First-principles data

Compound; Space group; Case; Theory; Remark; Result
CoGe2Al6; P-62m, hexagonal; -; PBEsol+DMFT; -; "largest lasting magnetic moment of any d shell in the paramagnetic regime 0.000 Bohr magnetons; max. d-shell μ_inst 1.305 Bohr magnetons; quasiparticle mass enhancement 1.039"
Cs3TlF4; R3m, rhombohedral; +1% biaxial strain in the (0001) plane; PET-MAD-S 1.6 (machine-learned potential); -; "energy difference ΔE with respect to the unstrained lattice 0.472 meV per atom; mean in-plane stress σ_∥ (positive = tensile) 0.286 GPa"
VSn2S5Se; P3m1, trigonal; on the lattice of ZrSn2S5Se; HISS; -; calculated E_gap 0.00 eV
Ti2S3 (titanium(III) sulfide); C2/m, monoclinic; on the lattice of Sc2S3; r2SCAN; -; "density of states N(E) averaged over approximately E_F ± 0.2 eV 0.509 states/eV per atom; electron spin polarization in an energy window around E_F 87.19 %; highest spin moment of any atom 1.106 Bohr magnetons"
Cu3Al; Immm, orthorhombic; on the lattice of Au3Al; HSE06; -; calculated E_gap 0.00 eV
Ca2BiInS5; Cmc2_1, orthorhombic; -; HSE06; -; frequency of the lowest Γ-point optical mode (negative values denote imaginary frequencies) 37.70 cm-1
FeSi-type PtAl; -; -1.6% biaxial strain in the (111) plane; PBEsol+SOC; -; density of states N(E) averaged over approximately E_F ± 0.2 eV 0.204 states/eV per atom
VGaF6; R-3; +2.25% biaxial strain in the (0001) plane; HSE06; -; highest spin moment of any atom 1.668 Bohr magnetons
HfSnSe2Te2; P-3m1, trigonal; -; HSE06+D3(BJ); without LO-TO splitting; highest optical phonon frequency at Γ 257 cm-1
W3Te4S2; P1, triclinic; -; HSE06; doubtful; conduction-band effective mass 0.71 m0
FeB-type hafnium monosilicide; -; +0.5% biaxial strain in the (100) plane; LAK; -; calculated E_gap 0.00 eV
V2Co; Fmmm, orthorhombic; -; PET-OMat-S (machine-learned potential); doubtful: it relaxed to a cell whose proportions differ from the given one's by over 8%; "Voigt–Reuss–Hill shear modulus 60.38 GPa; Hill-averaged Young's modulus 163.8 GPa; isotropic Poisson ratio (VRH) 0.356; speed of sound (longitudinal, polycrystalline) 6.117 km/s; polycrystalline shear wave velocity 2.893 km/s; θ_D from elastic constants 419.4 K"
ordered Mg0.8Zn0.2O; I4/mmm, tetragonal; -; WC; -; calculated E_gap 2.75 eV
La3Ag; P4/mmm, tetragonal; -; PET-OMat-S (machine-learned potential); -; cell volume per atom 32.1 Å3/atom
MgZn4HgSe4Te2; Cm, monoclinic; -; PBEsol; -; "speed of sound (longitudinal, polycrystalline) 3.797 km/s; polycrystalline shear wave velocity 1.925 km/s; θ_D from elastic constants 217.5 K"
Hg4CdTe5; I-4m2; -; PBEsol; -; frequency of the lowest Γ-point optical mode (negative values denote imaginary frequencies) 19.58 cm-1